First-principles data

Q: What does r2SCAN+rVV10 give for Hf₀.₇₅Zr₀.₂₅O₂ + 6.25 at.% Gd (cation basis), orthorhombic Pbca, antipolar, with 1.56% of O sites empty to balance the dopant charge (fully relaxed Hf₂₃Zr₇Gd₂O₆₃ supercell, one special quasi-random structure)?
A: The Bader charge of Gd (average) is 2.21 e, the Bader charge of Hf (average) is 2.73 e, the Bader charge of Zr (average) is 2.68 e and the Bader charge of O (average) is -1.36 e.